Simulation summary

anisotropic Eliashberg theory in r²SCAN gives Cs2Ag3 (space group P-3m1) (spin-orbit: if heavy) a superconducting transition temperature from anisotropic Eliashberg theory in r2SCAN, including any correction for spin-orbit coupling of 0.7 K.

hybrid DFT (HSE06) predicts that BaWO3F2 (space group Pmmn) (remark: without LO-TO splitting) has a highest optical phonon frequency at Γ of 993 cm⁻¹.

r²SCAN+rVV10 predicts that SnS (space group P-43m) has a magnetic moment per atom of 0.00 μB/atom.

Meep, on r²SCAN+D4 predicts that TiTa2B3 (space group Cmcm) has an ER of the wire-grid polarizer (WGP) at 248 nm of 34.8 dB and a 248 nm transmittance as a wire-grid polarizer of 45 %.

r²SCAN+U gives NaCoO2 (space group P63mc) a bulk modulus B of 157 GPa.

DD-RSH-CAM with spin-orbit coupling gives Cs2Te2S (space group Pnma) a computed smallest vertical gap relative to the band gap Eg, both from DD-RSH-CAM of 0.00 eV.

DFT (r2SCAN) gives the (100) face of Rb2ZrTe3 (space group P2_1/c) an ionization energy of 2.14 eV.

r²SCAN+rVV10 predicts that KGeNbO5 (space group Pnma) has an enthalpy of formation of -2.41 eV/atom.